Calculated properties

## MgPtO3 (P6322)
DFT-PBEsol results
Debye temperature from elastic constants: 334.0 K

## O6SnSrTi2 (R3), lattice parameters set to SrSnHf2O6 values
DFT-r2SCAN results
Debye temperature from elastic constants: 293.9 K

## Ag7Rh (Fm-3m)
DFT-r2SCAN results
Debye temperature from elastic constants: 229.3 K

## CsGdSSe (P2/m)
DFT-PBEsol results
Debye temperature from elastic constants: 220.1 K

## GaLiS2 (I-42d)
DFT-PBEsol results
Debye temperature from elastic constants: 331.5 K

## Al2N3Ti (Cmmm), lattice parameters set to Sc2TiN3 values
DFT-r2SCAN results
Debye temperature from elastic constants: 715.1 K

## Ta4IrZn3 (Pmmm)
DFT-HSE06 results
Debye temperature from elastic constants: 309.9 K

## Cu2Ni2Sn3 (Amm2)
DFT-PBEsol results
Debye temperature from elastic constants: 268.3 K

## Ag3Pt (Pm-3m)
PET-OMAD-S (machine-learned potential) results
Debye temperature from elastic constants: 238.3 K

## C5Si2Ti2V (P3m1)
DFT-PBEsol results
Debye temperature from elastic constants: 604.5 K
electron spin polarization in an energy window around EF: 7.79 %

## As3In7P3Sb (Imm2)
MACE-MPA-0 (machine-learned potential) results
Debye temperature from elastic constants: 226.7 K

## Pd2Si2TiZr (P-4m2)
N12 results
Debye temperature from elastic constants: 389.7 K

## Br6InPbSc (P312)
DFT-PBEsol results
Debye temperature from elastic constants: 107.8 K

## Au3SSe3V (R3m)
DFT-PBEsol results
Debye temperature from elastic constants: 169.1 K

## Ca2IrO4 (I4/mmm)
DFT-r2SCAN results
Debye temperature from elastic constants: 430.4 K

## Be2S3SeZn2 (P3m1)
DFT-PBEsol results
Debye temperature from elastic constants: 422.3 K

## Hf3NiN (Cmcm)
DFT-PBEsol results
Debye temperature from elastic constants: 366.6 K

## Ge2Li2Se3 (C2/m)
DFT-PBEsol results
Debye temperature from elastic constants: 234.7 K

## LaO3Ti (Imma)
DFT-PBEsol results
Debye temperature from elastic constants: 413.3 K

## BiNbO4 (P2/c)
DFT-r2SCAN results
Debye temperature from elastic constants: 381.1 K

## Ga2B2As3Sb (P3m1)
DFT-HSE06 results
Debye temperature from elastic constants: 360.3 K

## CuF2O2PbSr (Cmcm)
DFT-r2SCAN results
Debye temperature from elastic constants: 335.2 K

## CaF6Tc (R-3)
PET-MAD-S 1.6 (machine-learned potential) results
Debye temperature from elastic constants: 350.6 K

## Ag4AuIn (Cmmm)
DFT-PBEsol results
Debye temperature from elastic constants: 206.9 K

## AuRhS2 (P6_3/mmc)
DFT-PBEsol results
Debye temperature from elastic constants: 255.8 K

## InAl7P2As6 (Pm)
PET-OMAD-S (machine-learned potential) results
Debye temperature from elastic constants: 360.6 K

## InV3 (Cmcm), lattice parameters set to V3Al values
DFT-PBEsol results
Debye temperature from elastic constants: 438.1 K

## S2ScSr (R-3m), lattice parameters set to CaScS2 values
DFT-HSE06 results
Debye temperature from elastic constants: 471.1 K

## Cs2AuBi (Cmcm)
DFT-HSE06 results
Debye temperature from elastic constants: 78.71 K

## CdRb2SnTe4 (I-42m)
DFT-PBEsol results
Debye temperature from elastic constants: 134.4 K

## α-MoB2 (P6/mmm)
DFT-PBEsol results
Debye temperature from elastic constants: 772.3 K
observed: MoB2 (phase not stated): Debye temperature 534 K (calorimetric, low temperature, acoustic modes only convention, low-temperature heat capacity)

## Co3Ni2PtW2 (Pmm2)
DFT-r2SCAN results
Debye temperature from elastic constants: 408.6 K